Relaxed structures from a DFT study of a regular O atom near the interface of SiO2 on the polar faces of 4H-SiC

They can include metastable forms and reference structures, such as a clean host or a free molecule. Learned potentials proposed many of the starting structures, and made any amorphous part.

A reaction's end (C91H9O63Si120, charge +1), relaxed in r2SCAN:
283
Lattice="11.0972 0 0 -0.4268 11.089 0 -0.8096 0.6209 25.9901" pbc="T T T"
C 4.061 4.64 0.498
C 4.931 1.64 0.643
C 3.172 7.631 0.62
C 7.961 1.046 0.728
C 0.972 5.306 0.719
C 6.159 6.869 0.692
C 8.278 9.031 0.697
C 10.851 0.117 0.756
C 1.886 2.388 0.752
C 10.013 3.056 0.777
C 7.033 3.895 0.77
C 9.185 6.072 0.807
C 0.185 8.294 0.795
C 5.303 9.821 0.777
C 2.318 10.565 0.75
Si 3.626 2.904 1.225
Si 2.755 5.859 1.159
Si 6.596 2.18 1.338
Si 5.739 5.136 1.283
Si 7.855 7.326 1.343
Si 4.878 8.09 1.323
Si 1.897 8.824 1.332
Si 7.034 10.326 1.259
Si 1.46 0.667 1.369
Si 0.606 3.584 1.372
Si 8.738 4.322 1.38
Si -0.224 6.591 1.425
Si 9.985 9.505 1.368
Si 4.033 11.048 1.353
Si 9.634 1.37 1.485
C 2.752 5.85 3.119
C 6.596 2.157 3.229
C 3.621 2.905 3.157
C 5.73 5.118 3.188
C 7.877 7.325 3.229
C 4.88 8.078 3.211
C 1.907 8.812 3.225
C 7.036 10.318 3.185
C 4.036 11.042 3.236
C 1.47 0.675 3.253
C 9.604 1.394 3.323
C 0.62 3.615 3.255
C 8.737 4.363 3.256
C -0.219 6.578 3.281
C 10.002 9.527 3.253
Si 3.186 1.185 3.846
Si 5.312 3.394 3.831
Si 2.342 4.132 3.81
Si 7.44 5.601 3.844
Si 4.45 6.347 3.812
Si 1.499 7.079 3.84
Si 6.593 8.578 3.826
Si 6.173 0.435 3.85
Si 0.212 1.902 3.91
Si 8.301 2.639 3.879
Si 10.447 4.85 3.88
Si 9.584 7.81 3.878
Si 3.609 9.313 3.854
Si 0.621 10.033 3.87
Si 8.728 10.757 3.888
C 6.173 0.425 5.749
C 5.316 3.389 5.738
C 2.345 4.133 5.728
C 7.445 5.604 5.741
C 4.456 6.351 5.723
C 1.496 7.082 5.742
C 6.592 8.573 5.731
C 3.187 1.181 5.756
C 0.204 1.905 5.79
C 8.301 2.639 5.764
C 10.446 4.857 5.764
C 9.587 7.815 5.766
C 3.61 9.312 5.756
C 0.624 10.037 5.77
C 8.727 10.762 5.774
Si 1.485 0.676 6.394
Si 9.582 1.403 6.377
Si 6.59 2.147 6.366
Si 3.615 2.902 6.374
Si 0.643 3.637 6.371
Si 8.731 4.369 6.362
Si 5.733 5.12 6.35
Si 2.765 5.852 6.37
Si -0.214 6.587 6.362
Si 7.867 7.336 6.354
Si 4.887 8.075 6.36
Si 1.91 8.806 6.379
Si 10.013 9.54 6.39
Si 7.018 10.286 6.386
Si 4.04 11.034 6.381
C 8.736 4.369 8.246
C 5.731 5.124 8.242
C -0.21 6.593 8.246
C 7.865 7.344 8.237
C 1.484 0.68 8.293
C 9.581 1.402 8.256
C 6.588 2.139 8.256
C 3.617 2.899 8.281
C 0.648 3.638 8.257
C 2.762 5.853 8.277
C 4.889 8.074 8.265
C 1.91 8.807 8.279
C 10.015 9.546 8.282
C 7.018 10.29 8.287
C 4.039 11.032 8.29
Si 10.043 3.118 8.845
Si 6.999 3.871 8.829
Si 9.164 6.126 8.82
Si 7.88 0.929 8.909
Si 4.889 1.67 8.924
Si 1.914 2.413 8.917
Si 4.038 4.622 8.908
Si 1.055 5.356 8.903
Si 6.168 6.843 8.882
Si 3.191 7.575 8.906
Si 0.2 8.312 8.895
Si 8.301 9.057 8.899
Si 5.314 9.792 8.913
Si 2.334 10.532 8.909
Si -0.66 11.278 8.904
C 10.054 3.107 10.713
C 6.992 3.866 10.686
C 9.161 6.135 10.674
C 7.884 0.935 10.828
C 1.913 2.422 10.831
C 4.042 4.627 10.825
C 1.052 5.354 10.822
C 6.168 6.843 10.792
C 3.194 7.576 10.826
C 0.197 8.307 10.796
C 8.301 9.059 10.803
C 5.315 9.79 10.835
C 2.332 10.531 10.815
C -0.661 11.287 10.803
C 4.89 1.675 10.862
Si 8.739 4.37 11.102
Si 1.476 0.69 11.41
Si 6.621 2.185 11.442
Si 5.777 5.103 11.386
Si -0.261 6.571 11.388
Si 7.884 7.316 11.391
Si 1.9 8.802 11.41
Si 10.019 9.558 11.4
Si 7.03 10.293 11.443
Si 4.034 11.02 11.435
Si 9.594 1.439 11.454
Si 3.604 2.924 11.49
Si 0.605 3.631 11.455
Si 2.762 5.852 11.452
Si 4.898 8.065 11.453
C 8.748 4.361 12.829
C 1.489 0.69 13.273
C 5.833 5.08 13.273
C -0.311 6.536 13.295
C 7.894 7.292 13.294
C 1.843 8.769 13.309
C 10.027 9.572 13.276
C 7.025 10.296 13.34
C 4.094 11.232 13.33
C 9.592 1.465 13.446
C 6.662 2.227 13.384
C 0.566 3.635 13.415
C 2.775 5.871 13.373
C 4.927 8.019 13.434
C 3.585 2.978 13.463
Si 7.65 5.454 13.812
Si 8.381 2.91 13.893
Si 10.196 4.8 13.861
Si 4.566 6.238 13.945
Si 1.362 7.023 13.915
Si 9.589 7.832 13.86
Si 0.618 10.065 13.909
Si 8.742 10.788 13.948
Si 6.256 0.517 13.97
Si 3.145 1.246 13.964
Si 0.231 1.884 14.009
Si 5.365 3.425 13.975
Si 6.672 8.545 13.995
Si 2.238 4.208 14.052
H 3.971 10.42 14.094
Si 3.435 8.774 14.156
C 8.73 4.427 15.161
H 1.235 7.097 15.368
O 9.541 7.956 15.491
O 6.044 0.42 15.573
O 2.987 1.015 15.586
O 5.528 3.609 15.606
O 4.76 6.119 15.577
O 6.991 8.574 15.622
O 0.699 10.212 15.55
O 8.742 10.524 15.579
O 0.462 1.663 15.668
O 1.98 4.455 15.67
O 3.254 8.729 15.742
Si 1.56 0.546 16.241
H 8.712 4.464 16.247
Si 8.495 9.015 16.158
Si 5.171 4.874 16.556
H 10.421 1.774 17.122
Si 2.367 5.027 17.145
Si 6.21 0.713 17.151
O 2.372 6.645 17.211
O 7.463 1.716 17.31
Si 3.021 8.119 17.267
O 3.863 4.492 17.424
O 4.886 1.447 17.743
O 6.251 5.266 17.68
O 8.762 8.957 17.722
O 6.012 10.347 17.845
O 1.274 11.482 17.834
O 4.503 8.096 17.875
O 10.027 1.517 17.967
O 2.038 9.048 18.133
O 1.468 4.431 18.34
Si 8.605 2.125 18.387
O 8.7 3.753 18.488
O 8.959 6.463 18.69
Si 5.565 9.019 18.671
O 6.788 8.036 19.042
Si 8.403 7.967 18.951
Si 1.472 10.318 18.981
Si 4.578 2.177 19.167
O 3.015 2.541 19.338
Si 5.895 5.008 19.287
O 5.509 3.449 19.428
Si 8.719 5.049 19.468
Si 1.877 3.618 19.701
O 0.044 10.059 19.667
O 8.152 1.433 19.777
H 4.84 5.891 19.773
O 4.865 9.507 20.024
O 7.253 5.208 20.143
O 2.52 10.645 20.187
O 5.018 1.105 20.28
O 0.539 2.901 20.262
O 9.059 8.571 20.281
O 9.842 4.827 20.598
Si 4.072 10.731 20.698
Si 10.08 9.694 20.835
O 2.413 4.626 20.88
Si 8.646 1.157 21.289
Si -0.518 3.568 21.314
O 9.225 10.974 21.328
O 9.487 2.473 21.741
O 1.049 6.694 21.747
O -0.22 9.03 22.076
O 7.327 0.925 22.212
Si 1.639 5.241 22.179
O 4.509 10.652 22.252
O 0.395 4.216 22.508
Si 0.199 7.637 22.756
Si 5.613 11.518 23.085
O 9.966 6.8 23.195
O 2.528 5.509 23.503
O 5.212 1.571 23.835
O 1.15 7.914 24.043
O 8.83 4.468 24.094
O 4.113 3.707 24.22
O 9.768 2.041 24.315
O 5.08 5.997 24.304
O 3.94 8.192 24.263
O 6.681 8.252 24.271
O 2.385 10.122 24.326
O 8.709 10.383 24.328
O 6.16 10.658 24.324
O -0.002 11.242 24.326
O 2.615 1.594 24.363
Si 9.59 5.884 24.466
Si 3.68 5.182 24.601
Si 4.069 2.212 24.75
Si 5.324 7.52 24.813
Si 2.445 8.567 24.759
Si 7.321 9.672 24.835
Si 1.497 11.325 24.896
Si 9.633 11.633 24.881
Si 8.798 3.13 25.039
O 7.445 2.147 25.32
O -0.093 5.669 25.28
O 8.552 6.775 25.349
H 0.995 3.02 25.646
H 6.255 4.503 25.665
H -0.645 8.869 25.69
H 4.459 10.453 25.675

A reaction's end (C91H9O63Si120, charge +1), relaxed in r2SCAN:
283
Lattice="11.0972 0 0 -0.4268 11.089 0 -0.8096 0.6209 25.9901" pbc="T T T"
C 4.059 4.632 0.5
C 4.929 1.632 0.642
C 3.168 7.623 0.621
C 7.957 1.038 0.73
C 0.969 5.299 0.721
C 6.155 6.861 0.695
C 8.274 9.025 0.696
C 10.848 0.11 0.756
C 1.883 2.38 0.753
C 10.01 3.049 0.778
C 7.03 3.887 0.772
C 9.181 6.064 0.809
C 0.181 8.287 0.797
C 5.3 9.813 0.778
C 2.315 10.558 0.751
Si 3.623 2.896 1.225
Si 2.752 5.851 1.161
Si 6.593 2.172 1.34
Si 5.736 5.128 1.286
Si 7.851 7.319 1.344
Si 4.875 8.082 1.324
Si 1.893 8.816 1.333
Si 7.031 10.319 1.261
Si 1.456 0.659 1.369
Si 0.602 3.577 1.374
Si 8.735 4.315 1.382
Si -0.227 6.583 1.427
Si 9.981 9.497 1.368
Si 4.03 11.04 1.353
Si 9.63 1.363 1.486
C 2.749 5.841 3.121
C 6.592 2.149 3.232
C 3.618 2.896 3.159
C 5.726 5.109 3.191
C 7.873 7.317 3.23
C 4.876 8.07 3.213
C 1.903 8.803 3.227
C 7.031 10.31 3.187
C 4.032 11.034 3.237
C 1.466 0.667 3.254
C 9.599 1.386 3.325
C 0.617 3.607 3.257
C 8.733 4.354 3.259
C -0.223 6.57 3.284
C 9.998 9.52 3.253
Si 3.182 1.177 3.847
Si 5.308 3.385 3.834
Si 2.339 4.124 3.812
Si 7.436 5.592 3.847
Si 4.447 6.339 3.815
Si 1.495 7.07 3.842
Si 6.59 8.569 3.828
Si 6.169 0.427 3.852
Si 0.208 1.894 3.911
Si 8.296 2.631 3.882
Si 10.443 4.842 3.883
Si 9.58 7.803 3.879
Si 3.605 9.305 3.856
Si 0.617 10.024 3.87
Si 8.724 10.749 3.889
C 5.312 3.38 5.743
C 2.342 4.124 5.732
C 7.441 5.595 5.745
C 4.454 6.341 5.727
C 1.492 7.072 5.744
C 6.588 8.565 5.734
C 6.168 0.417 5.753
C 3.182 1.172 5.757
C 0.199 1.897 5.791
C 8.295 2.631 5.769
C 10.441 4.849 5.768
C 9.583 7.807 5.768
C 3.606 9.303 5.757
C 0.62 10.029 5.77
C 8.722 10.755 5.776
Si 1.479 0.668 6.394
Si 9.577 1.395 6.378
Si 6.584 2.137 6.372
Si 3.612 2.892 6.38
Si 0.638 3.628 6.373
Si 8.726 4.361 6.367
Si 5.729 5.109 6.357
Si 2.762 5.843 6.374
Si -0.218 6.578 6.364
Si 7.863 7.327 6.356
Si 4.883 8.066 6.364
Si 1.906 8.797 6.38
Si 10.008 9.532 6.39
Si 7.014 10.277 6.388
Si 4.035 11.026 6.383
C -0.214 6.585 8.248
C 7.861 7.334 8.24
C 1.477 0.672 8.291
C 9.576 1.395 8.26
C 6.581 2.129 8.268
C 3.614 2.887 8.29
C 0.643 3.63 8.26
C 8.73 4.359 8.255
C 5.728 5.111 8.251
C 2.76 5.843 8.281
C 4.886 8.065 8.267
C 1.906 8.799 8.277
C 10.008 9.539 8.281
C 7.013 10.281 8.289
C 4.033 11.023 8.29
Si 10.039 3.11 8.846
Si 6.994 3.86 8.841
Si 9.161 6.118 8.824
Si 7.875 0.917 8.91
Si 4.882 1.653 8.937
Si 1.909 2.403 8.917
Si 4.033 4.611 8.916
Si 1.053 5.35 8.904
Si 6.163 6.833 8.888
Si 3.187 7.568 8.912
Si 0.196 8.307 8.893
Si 8.295 9.047 8.9
Si 5.307 9.784 8.918
Si 2.328 10.524 8.908
Si -0.665 11.269 8.902
C 10.051 3.101 10.72
C 6.992 3.848 10.71
C 9.161 6.123 10.681
C 7.883 0.919 10.839
C 1.906 2.412 10.831
C 4.038 4.612 10.835
C 1.052 5.35 10.822
C 6.164 6.829 10.794
C 3.189 7.572 10.826
C 0.189 8.307 10.789
C 8.292 9.047 10.804
C 5.306 9.784 10.831
C 2.32 10.526 10.802
C -0.67 11.28 10.804
C 4.882 1.651 10.89
Si 8.739 4.361 11.105
Si 1.471 0.678 11.408
Si 9.592 1.431 11.442
Si 6.618 2.157 11.435
Si 0.609 3.63 11.449
Si 5.77 5.095 11.399
Si -0.254 6.577 11.383
Si 7.879 7.302 11.391
Si 1.891 8.802 11.419
Si 10.008 9.55 11.399
Si 7.014 10.273 11.445
Si 3.593 2.906 11.502
Si 2.764 5.85 11.459
Si 4.897 8.059 11.468
Si 4.01 10.989 11.475
C 8.762 4.376 12.841
C 1.474 0.679 13.269
C 5.821 5.073 13.291
C -0.275 6.577 13.29
C 7.9 7.273 13.297
C 1.861 8.798 13.298
C 10.002 9.577 13.274
C 7.007 10.275 13.341
C 6.452 2.106 13.388
C 0.565 3.643 13.412
C 2.782 5.865 13.371
C 4.913 8.052 13.418
C 3.969 10.944 13.402
C 9.603 1.458 13.457
C 3.547 2.924 13.473
Si 10.26 4.876 13.845
Si 7.641 5.455 13.821
Si 4.551 6.302 13.942
Si 1.426 7.086 13.91
Si 9.59 7.839 13.861
Si 0.607 10.05 13.9
Si 3.148 1.14 13.977
Si 0.263 1.881 14.011
Si 8.67 3.001 13.974
Si 5.27 3.435 13.986
Si 6.655 8.517 13.983
Si 3.529 9.191 14.047
Si 8.714 10.777 13.96
Si 5.656 11.411 13.977
Si 2.236 4.21 14.058
H 7.173 2.157 14.266
C 8.831 4.491 15.196
H 1.249 7.146 15.356
O 9.536 7.956 15.491
O 0.658 10.221 15.544
O 6.042 0.419 15.586
O 2.961 1.016 15.607
O 5.517 3.62 15.605
O 4.79 6.155 15.568
O 6.985 8.558 15.612
O 8.719 10.522 15.587
O 0.45 1.676 15.668
O 1.97 4.483 15.67
O 3.308 8.923 15.662
Si 1.536 0.543 16.249
Si 8.479 9.007 16.159
H 8.848 4.519 16.282
Si 5.177 4.909 16.546
H 10.426 1.792 17.146
Si 2.382 5.121 17.119
O 2.429 6.737 17.107
Si 3.067 8.232 17.133
Si 6.213 0.724 17.16
O 7.448 1.76 17.296
O 3.864 4.549 17.409
O 6.269 5.275 17.667
O 8.749 8.951 17.721
O 4.88 1.436 17.751
O 4.535 8.161 17.789
O 1.225 11.502 17.844
O 6.077 10.38 17.863
O 10.004 1.512 17.967
O 2.081 9.101 18.074
O 1.485 4.559 18.338
Si 8.59 2.14 18.387
O 8.708 3.765 18.494
Si 5.57 9.045 18.648
O 8.943 6.466 18.689
Si 8.386 7.969 18.955
Si 1.468 10.316 18.96
O 6.772 8.046 19.052
Si 4.552 2.197 19.155
O 2.993 2.592 19.28
Si 5.885 5.022 19.27
O 5.496 3.463 19.402
Si 8.704 5.06 19.479
O 0.046 10.008 19.646
Si 1.877 3.685 19.668
H 4.829 5.911 19.742
O 8.13 1.444 19.772
O 4.837 9.539 19.983
O 7.234 5.212 20.142
O 0.529 2.968 20.205
O 2.494 10.655 20.185
O 4.963 1.144 20.297
O 9.045 8.564 20.287
O 9.812 4.848 20.623
Si 4.049 10.748 20.686
Si 10.08 9.683 20.823
O 2.428 4.644 20.881
Si 8.65 1.157 21.276
Si -0.518 3.584 21.297
O 9.232 10.975 21.297
O 9.508 2.465 21.719
O 1.046 6.695 21.75
O -0.23 9.028 22.076
O 7.335 0.923 22.208
Si 1.644 5.245 22.178
O 4.515 10.65 22.232
O 0.403 4.211 22.495
Si 0.193 7.636 22.757
Si 5.614 11.514 23.074
O 9.962 6.796 23.198
O 2.526 5.509 23.508
O 5.21 1.564 23.828
O 1.142 7.914 24.045
O 8.828 4.461 24.095
O 4.109 3.7 24.22
O 9.761 2.032 24.311
O 5.078 5.989 24.307
O 3.936 8.182 24.264
O 6.678 8.244 24.274
O 2.385 10.116 24.328
O 8.706 10.375 24.327
O 6.157 10.651 24.313
O -0.004 11.236 24.326
O 2.614 1.586 24.363
Si 9.587 5.878 24.467
Si 3.677 5.175 24.603
Si 4.069 2.204 24.747
Si 5.32 7.512 24.814
Si 2.441 8.561 24.76
Si 7.316 9.667 24.832
Si 1.495 11.319 24.897
Si 9.629 11.626 24.88
Si 8.794 3.122 25.039
O 7.441 2.14 25.322
O -0.096 5.662 25.281
O 8.547 6.766 25.351
H 0.992 3.013 25.648
H 6.252 4.496 25.667
H -0.648 8.861 25.691
H 4.457 10.444 25.675

A reaction's end (C91H9O63Si120, charge +1), relaxed in r2SCAN:
283
Lattice="11.0972 0 0 -0.4268 11.089 0 -0.8096 0.6209 25.9901" pbc="T T T"
C 4.065 4.629 0.497
C 4.933 1.626 0.635
C 3.173 7.622 0.621
C 7.96 1.036 0.725
C 1.886 2.377 0.749
C 0.973 5.297 0.718
C 6.16 6.859 0.694
C 8.28 9.02 0.701
C 2.317 10.555 0.748
C 10.851 0.106 0.755
C 10.012 3.046 0.773
C 7.033 3.885 0.77
C 9.184 6.061 0.808
C 0.184 8.284 0.795
C 5.303 9.81 0.776
Si 3.627 2.892 1.222
Si 2.756 5.848 1.158
Si 6.596 2.17 1.337
Si 5.74 5.125 1.286
Si 7.855 7.315 1.347
Si 4.879 8.08 1.325
Si 1.896 8.814 1.333
Si 7.033 10.316 1.259
Si 1.459 0.656 1.369
Si 0.605 3.574 1.371
Si 8.737 4.312 1.381
Si -0.224 6.58 1.425
Si 9.985 9.494 1.371
Si 4.033 11.037 1.352
Si 9.633 1.359 1.483
C 2.751 5.84 3.116
C 6.593 2.147 3.227
C 3.62 2.894 3.153
C 5.728 5.108 3.188
C 7.875 7.315 3.23
C 4.878 8.068 3.21
C 1.904 8.802 3.224
C 7.034 10.308 3.183
C 4.034 11.032 3.233
C 1.468 0.664 3.251
C 9.601 1.384 3.32
C 0.618 3.605 3.252
C 8.735 4.352 3.255
C -0.222 6.569 3.28
C 10 9.517 3.253
Si 6.17 0.425 3.849
Si 3.184 1.175 3.845
Si 5.309 3.383 3.831
Si 2.34 4.122 3.808
Si 7.438 5.591 3.845
Si 4.448 6.338 3.813
Si 1.497 7.069 3.84
Si 6.591 8.568 3.827
Si 0.209 1.892 3.908
Si 8.297 2.629 3.878
Si 10.445 4.841 3.88
Si 9.582 7.801 3.88
Si 3.606 9.303 3.854
Si 0.618 10.023 3.87
Si 8.725 10.747 3.888
C 6.168 0.415 5.747
C 5.311 3.379 5.736
C 2.341 4.124 5.725
C 7.441 5.595 5.74
C 4.452 6.342 5.721
C 1.492 7.072 5.74
C 6.588 8.564 5.731
C 3.183 1.171 5.752
C 0.199 1.895 5.787
C 8.296 2.63 5.763
C 10.442 4.849 5.762
C 9.583 7.806 5.766
C 3.605 9.302 5.753
C 0.62 10.028 5.769
C 8.723 10.753 5.773
Si 5.728 5.111 6.349
Si 1.48 0.667 6.393
Si 9.578 1.394 6.376
Si 6.584 2.136 6.365
Si 3.611 2.892 6.373
Si 0.638 3.628 6.369
Si 8.727 4.361 6.362
Si 2.76 5.843 6.37
Si -0.217 6.578 6.363
Si 7.863 7.327 6.355
Si 4.882 8.066 6.361
Si 1.906 8.797 6.381
Si 10.008 9.53 6.391
Si 7.013 10.276 6.385
Si 4.035 11.024 6.378
C 8.73 4.361 8.244
C 5.724 5.115 8.237
C -0.214 6.585 8.245
C 7.86 7.336 8.237
C 1.477 0.671 8.288
C 9.576 1.393 8.254
C 6.58 2.129 8.255
C 3.61 2.888 8.278
C 0.641 3.631 8.253
C 2.756 5.845 8.275
C 4.883 8.067 8.263
C 1.904 8.799 8.279
C 10.008 9.537 8.283
C 7.011 10.281 8.284
C 4.032 11.021 8.283
Si 10.036 3.11 8.842
Si 6.992 3.864 8.823
Si 9.161 6.119 8.822
Si 7.873 0.919 8.903
Si 4.878 1.653 8.922
Si 1.905 2.403 8.912
Si 4.03 4.612 8.904
Si 1.05 5.349 8.903
Si 6.162 6.835 8.88
Si 3.186 7.568 8.91
Si 0.195 8.304 8.899
Si 8.293 9.05 8.901
Si 5.306 9.786 8.914
Si 2.329 10.525 8.91
Si -0.666 11.268 8.902
C 10.045 3.1 10.709
C 6.984 3.858 10.678
C 9.159 6.127 10.676
C 7.876 0.925 10.823
C 1.899 2.412 10.823
C 4.033 4.614 10.818
C 1.047 5.347 10.82
C 6.163 6.837 10.784
C 3.189 7.571 10.825
C 0.19 8.301 10.797
C 8.29 9.053 10.81
C 5.306 9.786 10.833
C 2.324 10.528 10.809
C -0.671 11.278 10.801
C 4.875 1.653 10.86
Si 8.731 4.363 11.097
Si 1.467 0.68 11.408
Si 9.586 1.431 11.447
Si 6.604 2.174 11.413
Si 0.597 3.626 11.45
Si 5.767 5.101 11.371
Si -0.261 6.566 11.398
Si 7.878 7.304 11.389
Si 1.893 8.802 11.423
Si 10.011 9.549 11.402
Si 7.013 10.287 11.44
Si 3.589 2.905 11.476
Si 2.758 5.847 11.451
Si 4.896 8.059 11.464
Si 4.017 11.001 11.469
C 8.735 4.35 12.825
C 1.471 0.682 13.272
C 6.613 2.195 13.348
C 5.814 5.093 13.259
C -0.29 6.539 13.307
C 7.896 7.278 13.293
C 1.876 8.801 13.305
C 10.011 9.567 13.279
C 9.579 1.459 13.439
C 3.569 2.926 13.443
C 0.556 3.628 13.41
C 2.776 5.862 13.366
C 4.915 8.052 13.423
C 7.01 10.293 13.37
C 4.018 10.985 13.426
Si 7.635 5.446 13.803
Si 6.162 0.459 13.883
Si 8.361 2.891 13.874
Si 5.324 3.436 13.887
Si 10.192 4.8 13.856
Si 4.545 6.292 13.927
Si 1.414 7.076 13.907
Si 9.594 7.821 13.858
Si 0.616 10.05 13.897
Si 8.736 10.789 13.949
Si 3.146 1.158 13.961
Si 0.223 1.881 14.004
Si 2.232 4.2 14.038
Si 6.656 8.518 13.982
Si 3.55 9.205 14.048
C 8.706 4.407 15.155
H 1.255 7.15 15.356
O 9.539 7.955 15.491
O 0.684 10.22 15.545
O 5.96 0.874 15.631
O 2.969 1.047 15.603
H 5.739 1.86 15.621
O 5.491 3.523 15.565
O 4.805 6.088 15.552
O 6.988 8.565 15.614
O 8.716 10.534 15.583
O 0.437 1.663 15.668
O 1.979 4.463 15.658
O 3.346 8.939 15.674
Si 8.491 9.014 16.147
Si 1.543 0.55 16.238
H 8.684 4.445 16.241
Si 5.176 4.836 16.517
H 10.434 1.783 17.116
Si 2.393 5.098 17.098
O 2.468 6.713 17.087
Si 3.065 8.221 17.123
Si 6.257 0.76 17.316
O 7.472 1.791 17.399
O 3.867 4.49 17.392
O 6.281 5.179 17.636
O 8.772 8.974 17.712
O 6.099 10.319 17.667
O 4.519 8.152 17.823
O 1.258 11.492 17.836
O 4.915 1.402 17.926
O 10.045 1.525 17.965
O 2.06 9.069 18.064
O 1.486 4.574 18.328
Si 8.665 2.165 18.449
O 8.767 3.782 18.566
Si 5.597 9.047 18.594
O 8.976 6.497 18.72
Si 1.485 10.303 18.948
Si 8.413 8.002 18.951
O 6.792 8.057 19.014
Si 5.882 5.041 19.249
Si 4.513 2.237 19.284
O 2.947 2.598 19.3
O 5.452 3.505 19.488
Si 8.717 5.101 19.518
Si 1.843 3.713 19.671
H 4.837 5.974 19.654
O 0.067 10.027 19.657
O 8.181 1.426 19.803
O 4.962 9.713 19.894
O 7.223 5.253 20.123
O 0.48 3.022 20.206
O 2.537 10.609 20.166
O 9.032 8.628 20.288
O 4.877 1.23 20.477
O 9.786 4.905 20.701
Si 4.068 10.768 20.712
Si -0.994 9.707 20.839
O 2.42 4.654 20.881
Si 8.676 1.163 21.323
Si -0.536 3.624 21.335
O 9.291 11.01 21.347
O 9.491 2.502 21.748
O 1.052 6.698 21.759
O -0.216 9.025 22.078
O 7.347 0.903 22.221
Si 1.653 5.252 22.192
O 4.563 10.566 22.238
O 0.415 4.22 22.522
Si 0.198 7.636 22.768
Si 5.622 11.487 23.084
O 9.963 6.8 23.201
O 2.546 5.51 23.51
O 5.185 1.535 23.799
O 8.836 4.457 24.088
O 1.147 7.912 24.052
O 4.128 3.694 24.215
O 9.756 2.022 24.311
O 5.091 5.987 24.306
O 3.94 8.178 24.264
O 6.68 8.246 24.269
O 2.39 10.117 24.324
O 8.713 10.365 24.327
O 6.169 10.657 24.341
O -0.001 11.233 24.323
O 2.609 1.589 24.361
Si 9.587 5.876 24.468
Si 3.695 5.169 24.607
Si 4.07 2.196 24.74
Si 5.326 7.511 24.816
Si 2.448 8.562 24.764
Si 7.325 9.66 24.842
Si 1.497 11.318 24.896
Si 9.633 11.618 24.883
Si 8.793 3.119 25.037
O 7.432 2.146 25.315
O -0.094 5.664 25.278
O 8.543 6.759 25.349
H 0.994 3.009 25.644
H 6.256 4.494 25.666
H -0.646 8.86 25.689
H 4.458 10.441 25.674
